Calculated properties

- a-In–Ga–Zn–O with cation ratio In:Ga:Zn = 1:3:6, O atom (neighbours Ga at 1.87 Å (which has 4 O), Zn at 2.01 Å (4 O), Zn at 2.06 Å (4 O), In at 2.15 Å (5 O)), non-defective cell, melt-quench realization 8, spectrum broadened by 1 eV, photon energies calibrated using the experimental ZnO peak: LAK with a full core hole on r²SCAN geometries (remark: not checked against measurements; a learned potential made the glass) peak cross-section of the O K-edge absorption (1st of 4 peaks) 1.26 Mb, peak cross-section of the O K-edge absorption (2nd of 4 peaks) 0.66 Mb, peak cross-section of the O K-edge absorption (3rd of 4 peaks) 0.44 Mb, peak cross-section of the O K-edge absorption (4th of 4 peaks) 0.43 Mb
- a-In–Ga–Zn–O with cation ratio In:Ga:Zn = 2:2:1, O atom (neighbours Ga at 1.84 Å (which has 4 O), In at 2.11 Å (5 O), In at 2.22 Å (5 O)), non-defective cell, melt-quench realization 6, spectrum broadened by 1 eV, photon energies calibrated using the experimental ZnO peak: r²SCAN with half a core hole (remark: not checked against measurements; a learned potential made the glass) peak cross-section of the O K-edge absorption (1st of 3 peaks) 1.11 Mb, peak cross-section of the O K-edge absorption (2nd of 3 peaks) 1.13 Mb, peak cross-section of the O K-edge absorption (3rd of 3 peaks) 0.47 Mb